[r²SCAN] reduced-density amorphous InGaZnO4 (ρ = 5.53 g cm⁻³), O atom (bonded to 2 Ga and 1 Zn; 2.89 Å from the defect) at interstitial H (charge +1; as a hydroxyl; nearest metals Ga at 2.3 Å, Zn at 2.6 Å, Zn at 2.7 Å, Ga at 2.9 Å and In at 3.1 Å) (remark: such values missed their lab check; a learned potential made the glass): C_Q(¹⁷O) = 5.22 MHz, electric field gradient asymmetry parameter = 0.38